At the r2SCAN+rVV10 level, SnSbSe3 (P21/m) shows a number of electrons in occupied 4p states per Se atom of 4.4 and a centroid of the occupied Se 4p PDOS (EF = 0) of -3.16 eV.
According to r2SCAN+rVV10, CdMgSe2 (P3m1, #156) has a number of electrons in occupied 4d states per Cd atom of 10, a band center ε_4d − E_VBM of occupied Cd states of -7.63 eV, a number of electrons in occupied 4p states per Se atom of 5.3 and a band center ε_4p − E_VBM of occupied Se states of -1.84 eV.
According to r²SCAN, AgSO4 (P-1, #2) has a number of electrons in occupied 4d states per Ag atom of 9.4, a band center ε_4d − E_VBM of occupied Ag states of -2.83 eV, a number of electrons in occupied 3p states per S atom of 1.2, a band center ε_3p − E_VBM of occupied S states of -6.79 eV, a number of electrons in occupied 2p states per O atom of 4.8 and a band center ε_2p − E_VBM of occupied O states of -3.66 eV.
At the r²SCAN level, Mn3Cu3Se8 (R-3m, #166) shows a number of electrons in occupied 3d states per Cu atom of 9.6, a centroid of the occupied Cu 3d PDOS (EF = 0) of -2.74 eV, a number of electrons in occupied 3d states per Mn atom of 5.3, a centroid of the occupied Mn 3d PDOS (EF = 0) of -3.54 eV, a number of electrons in occupied 4p states per Se atom of 4.7 and a centroid of the occupied Se 4p PDOS (EF = 0) of -3.39 eV.
According to r²SCAN, In2Zn2Au4Sc3 (P-3m1, #164) has a number of electrons in occupied 5s states per In atom of 1.3, a centroid of the occupied In 5s PDOS (EF = 0) of -5.53 eV, a number of electrons in occupied 5p states per In atom of 2.3 and a centroid of the occupied In 5p PDOS (EF = 0) of -3.17 eV.
According to r²SCAN, AgLaSrSi3 (Fmmm, #69) has a number of electrons in occupied 5d states per La atom of 2.2, a centroid of the occupied La 5d PDOS (EF = 0) of -2.11 eV, a number of electrons in occupied 4f states per La atom of 0.1, a centroid of the occupied La 4f PDOS (EF = 0) of -2.09 eV, a number of electrons in occupied 4d states per Ag atom of 9.7 and a centroid of the occupied Ag 4d PDOS (EF = 0) of -5.75 eV.
At the r2SCAN+rVV10 level, TlSrIn2Br5 (Cmc21) shows a number of electrons in occupied 6s states per Tl atom of 1.9, a band center ε_6s − E_VBM of occupied Tl states of -4.34 eV, a number of electrons in occupied 6p states per Tl atom of 0.8, a number of electrons in occupied 5s states per In atom of 1.9, a band center ε_5s − E_VBM of occupied In states of -2.63 eV and a number of electrons in occupied 5p states per In atom of 0.8.
According to r²SCAN, ZnAu3Cu3 (P63/m, #176) has a number of electrons in occupied 3d states per Cu atom of 9.8, a centroid of the occupied Cu 3d PDOS (EF = 0) of -2.65 eV, a number of electrons in occupied 5d states per Au atom of 9.8, a centroid of the occupied Au 5d PDOS (EF = 0) of -4.88 eV, a number of electrons in occupied 3d states per Zn atom of 10 and a centroid of the occupied Zn 3d PDOS (EF = 0) of -7.73 eV.